Computed values

La₁₁V₁₂O₃₆ in P1, #1; r2SCAN+U; largest atomic magnetic moment: 1.48 μB; saturation magnetization: 0.00 T; FM stabilisation energy against the most favourable competing order: -10 meV per magnetic atom
Ag₂MnSiSe₄ in Pmn2₁, #31; r2SCAN; largest atomic magnetic moment: 4.29 μB; saturation magnetization: 0.00 T; FM stabilisation energy against the most favourable competing order: -5 meV per magnetic atom